Simulation summary

Within DFT (r2SCAN), rhombohedral RbIrS2 in R-3m is found to have a static relative permittivity of 9.8.
LuFCl2 in C2/c was studied in DFT (r2SCAN), where its static relative permittivity equals 10.7.
Within DFT-PBEsol, Al5C3N in P63mc (+3% biaxial strain in the (10-10) plane, other dimensions held) is found to have a static relative permittivity of 17.0.
Within DFT-PBEsol, rhombohedral BeCd3TeS3 in R3m (remark: doubtful) is found to have a static relative permittivity of 10.5.
tetragonal Ba2GaO3Cl in P4/nmm was studied in DFT-PBEsol, where its static relative permittivity equals 17.0.
hexagonal RbAcS2 in P63/mmc was studied in DFT-PBEsol, where its static relative permittivity equals 11.6.
Within DFT-PBEsol, tetragonal SrZnSi2N4 in I-4 is found to have a static relative permittivity of 15.3.
Within DFT (r2SCAN), cubic Mg2SiS4 in Fd-3m is found to have a static relative permittivity of 11.0.
monoclinic InGa2Al2N5 in Cm was studied in DFT-PBEsol, where its static relative permittivity equals 10.3.
Within DFT-PBEsol, CdZnS2 in P3m1 (remark: doubtful) is found to have a static relative permittivity of 9.4.
BaCdCO3F2 in P63/m was studied in DFT (r2SCAN), where its static relative permittivity equals 15.9.
tetragonal Na2CuPS4 in I-4 was studied in DFT-PBEsol, where its static relative permittivity equals 14.3.
Within DFT (r2SCAN), tetragonal In2Al3PAs4 in I-4m2 (external pressure of 4 GPa) is found to have a static relative permittivity of 11.2.
cubic cesium sodium indium chloride in Fm-3m was studied in DFT-PBEsol, where its static relative permittivity equals 8.8.
Within DFT-PBEsol, ilmenite-type calcium stannate (+2% (0001) biaxial strain) is found to have a static relative permittivity of 11.7. Experiment gives unstrained CaSnO3 (perovskite, Pnma) a static permittivity of 14 (ceramic, 293 K, at 1 MHz).
Within DFT-PBEsol, HgCdC4N4S4 in I-4 is found to have a static relative permittivity of 5.8.
trigonal RbPbIrH6 in P3m1 (using the KPbIrH6 cell parameters) was studied in DFT-PBEsol, where its static relative permittivity equals 22.3.
Within DFT (r2SCAN), tetragonal ordered Mg0.25Zn0.75O in P-4m2 is found to have a static relative permittivity of 8.0.
trigonal Ra2ZnF6 in P-3m1 (using the Ba2ZnF6 cell parameters) was studied in DFT-PBEsol, where its static relative permittivity equals 11.1.
Within DFT (r2SCAN), rhombohedral ZnHfO3 in R3c is found to have a static relative permittivity of 27.9.
Mg3NSb in Pm-3m (at 5 GPa) was studied in DFT-PBEsol (remark: doubtful), where its static relative permittivity equals 29.4.
monoclinic ordered Hf0.75Zr0.25O2 in P2/m was studied in DFT-PBEsol, where its static relative permittivity equals 30.3.
Within DFT (r2SCAN), KAlSe2 in C2 is found to have a static relative permittivity of 7.5.
tetragonal LiCuInAlTe4 in I-4 (+2% strain applied along the [110] axis) was studied in DFT (r2SCAN), where its static relative permittivity equals 10.0.